BiMn2O5 (Pbam) by r²SCAN+D3 -> formation energy per atom -1.91 eV atom⁻¹